First-principles data

At the PBEsol on HSE06 geometries level, a N-on-O substitution neighboring a Zr-on-Al substitution in corundum (aluminium oxide) (charge +1, spin 1/2, about C1 symmetry, nucleus: Al with 5 O at 1.86 to 2.00 Å and 1 N at 1.91 Å, 1.91 Å from the atom with the most spin) shows a ²⁷Al quadrupolar coupling constant of -5.25 MHz and a site spin magnetisation (Voronoi-cell integration) of 0.001 electrons.
According to HSE06 hybrid DFT, a Li-on-Al substitution neighboring a Sc-on-Al substitution in wurtzite aluminium nitride (charge -1, spin 1/2, about Cs symmetry, nucleus: Al with 4 N at 1.88 to 1.91 Å, 2.92 Å from the atom with the most spin) has a ²⁷Al quadrupolar coupling constant of 1.86 MHz, a quadrupole asymmetry parameter of 0.83, a site spin magnetisation (Voronoi-cell integration) of -0.002 electrons, a l = 0 projected spin population in the atom's PAW sphere of 0.001 electrons and an atomic p spin population ρ_p (PAW sphere) of -0.001 electrons.